Calculations on Si(110) contacted by Zr$_2$Si, with interfacial S with r2SCAN with HSE06 band edges (remark: this method failed its lab check) yield an n-type barrier height of 0.34 eV and a p-type barrier height of 0.78 eV. Calculations on the junction between MgSe$_{1-x}$Te$_x$ (x = 0.0625) and Cd$_x$Mg$_{1-x}$S (x = 0.75), (001) orientation, at the in-plane lattice constant of InP with HSE06 + SOC yield a band offset CBM(Cd$_{0.75}$Mg$_{0.25}$S) − CBM(MgSe$_{0.9375}$Te$_{0.0625}$) of -0.909 eV, a band offset VBM(MgSe$_{0.9375}$Te$_{0.0625}$) − VBM(Cd$_{0.75}$Mg$_{0.25}$S) of 0.261 eV, a computed band gap of MgSe$_{0.9375}$Te$_{0.0625}$ of 3.183 eV and a computed band gap of Cd$_{0.75}$Mg$_{0.25}$S of 2.536 eV. Calculations on Al(111)/KCl(110) with r2SCAN+rVV10 yield an interfacial distance of 2.93 Å. With r2SCAN with HSE06's opening, we obtain for amorphous SiO2/largely crystalline HfO2 with an oxide layer of 50% In and 50% Sc (remark: a learned potential made the glass) a computed slab band gap of 4.362 eV. Calculations on amorphous Sr0.6Si0.4O1.02N0.25 on GaN with r2SCAN (remark: a learned potential made the glass) yield a dielectric layer mass density of 3.828 g/cc and an ε$_∞$ of the gate dielectric of 3.045. With r2SCAN+rVV10 with HSE06 band edges, we obtain for a CuAl(11$\bar{2}$)/cubic BN(110) Schottky contact (remark: this method failed a lab check: a barrier's change between two metals on one substrate) an n-type barrier height of 2.79 eV and a p-type barrier height of 3.00 eV. With r2SCAN, we obtain for crystalline TaC on amorphous HfSiO4 with 4.5 O/nm² between them (remark: a learned potential made the glass; this method failed its lab check) a gate electrode EWF of 5.928 eV. With r2SCAN+rVV10, we obtain for AuZn(100) grown on GeAsSe(001) a shortest nearest-neighbour distance across the interface of 2.44 Å and a potential step due to the interface dipole of -0.25 eV.